## Al2Ga2Sb3P in P3m1, -1.5% isotropic strain within the (0001) plane
GGA-PBEsol results
remark: doubtful: the gap is so narrow that the bands may be crossed or inverted
calculated E_gap: 0.1 eV